Calculated properties

Calculations on a Ga atom (bonded to 4 O; 3.74 Å from the defect) at interstitial H (charge -1; as a hydroxyl; nearest metals In at 2.6 Å, In at 2.7 Å, In at 2.9 Å, Ga at 3.1 Å and In at 3.3 Å) in low-density a-InGaZnO4 model with ρ = 5.53 g·cm⁻³ with LAK on r2SCAN geometries (remark: such values missed their lab check; a learned potential made the glass; metals trap two of the electrons, and in HSE06 such forms are almost never as stable as charge +1) yield a quadrupole coupling C_Q of ⁷¹Ga of -23.0 MHz.
With r²SCAN, we obtain for a Ga atom (bonded to 5 O; 2.69 Å from the defect) at interstitial H (charge +1; as a hydroxyl; nearest metals Ga at 2.3 Å, Ga at 2.4 Å, Ga at 2.5 Å, Ga at 2.7 Å and Ga at 3.1 Å) in amorphous Ga2O3 (remark: such values missed their lab check; a learned potential made the glass) a quadrupole coupling C_Q of ⁷¹Ga of -17.0 MHz and a field-gradient asymmetry η of 0.78.